Computed values

At the HSE06//r²SCAN+rVV10 level, the removal of one surface atom as ZrBr4(g) on pristine monoclinic ZrO2(-111) slab after swapping 6.8 O atoms per nm² for 2 Br atoms each (lateral cell area of 1.33 nm²) (remark: not checked against measurements; a rebuilt layer, which a real surface needn't reach; an upper bound) shows a removal energy (at the easiest site found, with any ligands taken from the surface) of -0.29 eV.